Calculated properties

| crystal | space group | method | result |
|---|---|---|---|
| HfCuAu | I4mm | r2SCAN | V_zz(Au) -4.95 ×10²¹ V/m²; η of the EFG at Au 0.00; Au NQCC (absolute value) 65.5 MHz; frequency of the uppermost Au NQR line 32.7 MHz |
| AuTaS2 | P6_3/mmc | r2SCAN | V_zz(Au) -38.7 ×10²¹ V/m²; η of the EFG at Au 0.00; Au NQCC (absolute value) 512 MHz; frequency of the uppermost Au NQR line 256 MHz |
| La2PtGa10 | I4/mmm | r2SCAN | V_zz(Pt) 4.67 ×10²¹ V/m²; η of the EFG at Pt 0.00 |
| CsAg2IrCl8 | P-1 | r²SCAN+rVV10 | V_zz(Ir) 12.3 ×10²¹ V/m²; η of the EFG at Ir 0.56; Ir NQCC (absolute value) 243 MHz; frequency of the uppermost Ir NQR line 128 MHz |
| Mo2Ni3Pt3 | Immm | r2SCAN | V_zz(Mo) -1.77 ×10²¹ V/m²; Mo NQCC (absolute value) 0.942 MHz; frequency of the uppermost Mo NQR line 0.282 MHz |
| InIr2O6 | P2_1/m | r2SCAN | V_zz(Ir) -25.4 ×10²¹ V/m²; η of the EFG at Ir 0.45 |
| Y2Fe2RhIr2B4 | Fmmm | r2SCAN | V_zz(Ir) 24.0 ×10²¹ V/m²; η of the EFG at Ir 0.88; Ir NQCC (absolute value) 474 MHz; frequency of the uppermost Ir NQR line 266 MHz |
| CsHgScI6 | C2 | r²SCAN+rVV10 | V_zz(Hg) -27.5 ×10²¹ V/m²; η of the EFG at Hg 0.39 |